C54 TiGe2, neutral Ge vacancy, 36 atoms per supercell; LDA; average nearest-neighbor outward relaxation at the defect site: -0.056 Å; displacement d_max of the most displaced host atom: 0.211 Å
Mg2InGa3O8 [R-3m], neutral Mg vacancy, 28-atom cell; GGA-PBEsol; average nearest-neighbor outward relaxation at the defect site: 0.121 Å; displacement d_max of the most displaced host atom: 0.186 Å